Calculated properties

1. spinel MgSc2S4(100) on a cubic CaO(100) substrate: r²SCAN+rVV10 interface separation energy 0.62 J m-2, minimum interfacial distance 1.96 angstrom, interface dipole Δ 2.62 eV
2. K(110)/β-YF3-structured YF3(111): r²SCAN+rVV10 (remark: this method failed its lab check) work of interfacial separation per unit area 0.42 J m-2, work of adhesion (lesser of the work of separation and twice the metal surface energy) 0.26 J m-2, equilibrium wetting angle θ_eq 0 °
3. Fm-3m Ac(111) on P63mc CdBr2(0001) [4H polytype]: r²SCAN+rVV10 (remark: this method failed a lab check: work of separation) interface separation energy 0.79 J m-2
4. P63/m Ba4Ta2O9(10-10) on Fm-3m ScN(100): r²SCAN+rVV10 interface separation energy 0.51 J m-2, minimum interfacial distance 2.19 angstrom, interface dipole Δ -1.49 eV